Computed values

Crystal	Case	Functional	Remark	Result
4H-SiC(0001) with 1 ML of OH (one atop each surface Si)	reaction O-H* + Hf(MeCp)2Me(OMe) → O-Hf(MeCp)2(OMe)* + CH4 (Hf(MeCp)2Me(OMe) = methoxo(methyl)bis(methylcyclopentadienyl)hafnium), 0.98 nm² cell	rev-vdW-DF2//r2SCAN+rVV10	not checked against measurements; on the hexagonally stacked one of this polytype's two terraces	ΔE_rxn (separated reactants → adsorbed products) -1.03 eV; ΔE_rxn (separated reactants → separated products) -0.85 eV; ΔE_rxn (separated reactants → separated products, surface annealed) -1.38 eV; desorption energy of the gaseous by-product 0.18 eV
bare W(110)	reaction W-[C4H11Si]* + MoCl5 → W-MoCl4* + [C4H11Si]Cl at a full inhibitor layer of butylsilane (bound by SiH3(nBu) → SiC4H11* + ½ H2; 4.7 per nm²), 1.48 nm² cell, gas at 10 Pa	transition-state theory on optB88-vdW//r2SCAN+rVV10	not checked against measurements; from a constrained structure, not a true saddle; other bonds change too; the adsorbed precursor is ionized, so this holds only at about one per cell; the top is only an upper limit; the top may be a constrained point on the way into the layer; with estimated vibrations	log10 of the site-normalized net reaction rate in s⁻¹ at 250 °C, with competing channels neglected -1.1; log10 of the site-normalized net reaction rate in s⁻¹ at 400 °C, with competing channels neglected -1.1; log10 of the site-normalized net reaction rate in s⁻¹ at 550 °C, with competing channels neglected -1.1
wz-CoO(0001) with 5.7 bridging OH nm⁻², as a model of the native oxide on cobalt	reaction [C6H6N]* + Ru(tmm)(CO)3 → [C6H6N]Ru(tmm)(CO)2* + CO (Ru(tmm)(CO)3 = tricarbonyl(trimethylenemethane)ruthenium) at a full inhibitor layer of aniline (bound by aniline + OH* → C6H6N* + H2O; 3.6 per nm²), 1.40 nm² cell, gas at 10 Pa	transition-state theory on r2SCAN+rVV10	not checked against measurements; from a constrained structure, not a true saddle; with estimated vibrations	log10 of the frequency factor for reaction of the adsorbed molecule in s⁻¹ at 250 °C 13.0; log10[k(250 °C)/s⁻¹] for the adsorbed precursor state reacting -28.4
Si0.5Ge0.5(100), with OH on each dimer's Si and H on its Ge, on alternate sides of the row	reaction O-[C3H9Si]* + Hf(NMe2)4 → O-Hf(NMe2)3* + [C3H9Si]NMe2 (Hf(NMe2)4 = tetrakis(dimethylamido)hafnium) at a full inhibitor layer of (dimethylamino)trimethylsilane (bound by SiMe3(NMe2) + H* → SiC3H9* + C2H7N; 3.3 per nm²), less one molecule per cell,, 1.22 nm² cell	HSE06-D3(BJ)//r2SCAN+rVV10	not checked against measurements; one random arrangement of the alloy	ΔE_rxn (separated reactants → adsorbed products) 0.50 eV; ΔE_rxn (separated reactants → separated products) -0.33 eV
m-ZrO₂(-111), hydroxylated with 4.5 μ2-OH per nm², bearing the product of O-H* + MoOCl₄ → O-MoOCl₃* + HCl	reaction MoOCl3* + H2 → MoHCl3(OH)*, 1.33 nm² cell, gas at 10 Pa	transition-state theory on r2SCAN+rVV10	not checked against measurements; with estimated vibrations	log10 of the frequency factor for reaction of the adsorbed molecule in s⁻¹ at 250 °C 11.5; log10[k(250 °C)/s⁻¹] for the adsorbed precursor state reacting -7.7
Cu(100)(c(2×2))-Cl with Cl at θ = 0.5 in hollow sites of fourfold coordination	RuO4 adsorbed, 1.01 nm² cell, gas at 10 Pa	transition-state theory on r2SCAN+rVV10	not checked against measurements	log10(θ) at adsorption-desorption equilibrium for the intact molecule, 250 °C, reactions ignored -8.2
pristine C54-TiSi₂(001)	tricarbonyl(trimethylenemethane)ruthenium adsorbed on a full inhibitor layer of bis(dimethylamino)dimethylsilane (bound by SiMe2(NMe2)2 → SiC4H12N* + C2H6N*; 1.3 per nm²), 1.57 nm² cell	rev-vdW-DF2//r2SCAN+rVV10	not checked against measurements; includes a rearrangement of the surface; the adsorbed molecule has taken so much charge that it has all but reacted; the slab has a lower form	adsorption energy for molecular (undissociated) adsorption, negative if favorable -1.40 eV
(110)-oriented silicon terminated with one hydrogen per topmost surface atom	reaction Si-H* + GeCl4 → Si-Cl* + GeHCl3, 1.25 nm² cell	r2SCAN+rVV10	-	Si–Cl separation at the saddle point for the bond that forms 2.70 Å; Ge–H separation at the saddle point for the bond that forms 1.76 Å; Si–H separation at the saddle point for the bond that breaks 1.67 Å; Ge–Cl separation at the saddle point for the bond that breaks 2.28 Å; lower limit on the imaginary-mode wavenumber at the TS 163 cm^-1; zero-point correction to the TS energy referenced to the separated reactants -0.01 eV
amorphous HfO₂ slab with a coverage of 6.7 OH nm⁻², holding the Ru(dmbd)(CO)₂ fragment left when Ru(dmbd)(CO)₃ loses CO	reaction Ru(dmbd)(CO)2* + H2 → RuH(CO)2(dmbd·H)*, 1.19 nm² cell, gas at 10 Pa	transition-state theory on HSE06-D3(BJ)//r2SCAN+rVV10	not checked against measurements; one patch of a glass that a learned potential made; the precursor's own reaction is doubtful	log10[k(250 °C)/s⁻¹] for the adsorbed precursor state reacting -4.1
a-SiO₂ with a surface OH coverage of 4.1 per nm²	reaction [C6H5O3P]H* + Ru(EtCp)2 → [C6H5O3P]Ru(EtCp)* + EtCpH (Ru(EtCp)2 = bis(ethylcyclopentadienyl)ruthenium) at a full inhibitor layer of phenylphosphonic acid (bound by PhPO3H2 + OH* → PC6H6O3* + H2O; 3.4 per nm²), less one molecule per cell,, 1.45 nm² cell	r2SCAN+rVV10	not checked against measurements; one patch of a glass that a learned potential made; the slab has a lower form	ΔE_rxn (separated reactants → adsorbed products) 0.40 eV
disordered RuO2 layer on Ru(0001), with 3.8 OH per nm² (a model of ruthenium's native oxide)	reaction O-H* + HfCl4 → O-HfCl3* + HCl at a full inhibitor layer of butanethiol (bound by BuSH + OH* → C4H9S* + H2O; 3.8 per nm²), less one molecule per cell,, 1.57 nm² cell, gas at 10 Pa	transition-state theory on rev-vdW-DF2//r2SCAN+rVV10	not checked against measurements; its electronic state is in doubt; one patch of a glass that a learned potential made; the reference layer relaxed to a lower form; with estimated vibrations	log10 of the site-normalized net reaction rate in s⁻¹ at 150 °C, with competing channels neglected 1.9; log10 of the site-normalized net reaction rate in s⁻¹ at 250 °C, with competing channels neglected 2.2; log10 of the site-normalized net reaction rate in s⁻¹ at 350 °C, with competing channels neglected 1.6
adsorbate-free amorphous Al₂O₃	reaction Ru(tmm)(CO)3 → RuC7H6O3* (in which its C bonds to the surface's O; Ru(tmm)(CO)3 = tricarbonyl(trimethylenemethane)ruthenium), 1.11 nm² cell	r2SCAN+rVV10	not checked against measurements; one patch of a glass that a learned potential made	ΔE_rxn (separated reactants → adsorbed products) -1.21 eV
Cu2O(100) with 5.6 bridging OH per nm² (a model of copper's native oxide), carrying the product of O-H* + Mo(NMe2)4 → O-Mo(NMe2)3* + HNMe2	reaction Mo(NMe2)3* + H2 → MoH(NMe2)2* + HNMe2, 1.43 nm² cell, gas at 10 Pa	transition-state theory on rev-vdW-DF2//r2SCAN+rVV10	not checked against measurements; its electronic state is in doubt	Arrhenius activation energy of the reaction from the adsorbed state at 250 °C 1.01 eV; log10[k(250 °C)/s⁻¹] for the adsorbed precursor state reacting 0.3; common logarithm of the rate coefficient for the reverse process (per second) at 250 °C 5.7; log10 of the fraction of impinging molecules that react at 250 °C -13.4
clean ruthenium (10-10) surface	reaction [C6H5N]H* + Ru(EtCp)2 → [C6H5N]Ru(EtCp)* + EtCpH (Ru(EtCp)2 = bis(ethylcyclopentadienyl)ruthenium) at a full inhibitor layer of aniline (bound by aniline → C6H6N* + ½ H2; 3.3 per nm²), 0.92 nm² cell	optB88-vdW//r2SCAN+rVV10	not checked against measurements; a spectator ligand has slipped on or left its metal; an unconfirmed saddle; its electronic state is in doubt; r2SCAN+rVV10's magnetism here may be an artefact	energy of the transition state with respect to the separated reactants 2.05 eV
bare Mo(110)	reaction MoF6 → MoF4* + F* + F* at a full inhibitor layer of acetic acid (bound by AcOH → C2H3O* + O* + ½ H2; 3.9 per nm²), less one molecule per cell,, 1.54 nm² cell, gas at 10 Pa	transition-state theory on optB88-vdW//r2SCAN+rVV10	not checked against measurements; from a constrained structure, not a true saddle; other bonds change too; with estimated vibrations	common logarithm of the rate coefficient for the reverse process (per second) at 400 °C 11.6; log10 of the fraction of impinging molecules that react at 400 °C -2.8
clean TiN(100)	reaction LaCp3 → La(C5H5)2* + C5H5* (LaCp3 = tris(cyclopentadienyl)lanthanum) at a full inhibitor layer of aniline (bound by aniline → C6H6N* + ½ H2; 4.5 per nm²), 1.78 nm² cell, gas at 10 Pa	transition-state theory on optB88-vdW//r2SCAN+rVV10	not checked against measurements; a surface atom is drawn up, over an unknown barrier; from a constrained structure, not a true saddle; its electronic state is in doubt; with estimated vibrations	log10[k(250 °C)/s⁻¹] for the adsorbed precursor state reacting -62.7
amorphous MoO₃ with an OH density of 4.1 nm⁻², as a model of native Mo oxide	reaction [C5H4N]H* + Hf(NMe2)4 → [C5H4N]Hf(NMe2)3* + HNMe2 (Hf(NMe2)4 = tetrakis(dimethylamido)hafnium) at a full inhibitor layer of pyridine (bound by pyridine → C5H4N* + H*; 2.0 per nm²), 1.46 nm² cell, gas at 10 Pa	transition-state theory on r2SCAN+rVV10	not checked against measurements; a structure isn't fully relaxed; from a constrained structure, not a true saddle; its electronic state is in doubt; one patch of a glass that a learned potential made; with estimated vibrations	log10 of the site-normalized net reaction rate in s⁻¹ at 250 °C, with competing channels neglected 3.8; log10 of the site-normalized net reaction rate in s⁻¹ at 350 °C, with competing channels neglected 2.9
amorphous Si₃N₄ with F and NH surface densities of 4.3 and 4.3 nm⁻², respectively	reaction F* + Hf(OtBu)4 → OtBu* + HfF(OtBu)3 (Hf(OtBu)4 = tetrakis(tert-butoxo)hafnium), 1.16 nm² cell	ωB97M-V//r2SCAN+rVV10	r2SCAN+rVV10 missed its lab check on barriers; crowded by its periodic images; its edge-sharing tetrahedra may be unusually reactive; one patch of a glass that a learned potential made; the slab has a lower form	E_a from the adsorbed state 1.16 eV; energy of the transition state with respect to the separated reactants -0.25 eV
amorphous WO3 with 4.1 OH per nm² (a model of tungsten's native oxide), carrying the product of O-H* + Mo(NtBu)2(NMe2)2 → O-Mo(NtBu)2(NMe2)* + HNMe2	H2 adsorbed, 1.46 nm² cell, gas at 10 Pa	transition-state theory on optB88-vdW//r2SCAN+rVV10	not checked against measurements; one patch of a glass that a learned potential made; the precursor's own reaction is doubtful	log10(θ) at adsorption-desorption equilibrium for the intact molecule, 250 °C, reactions ignored -7.5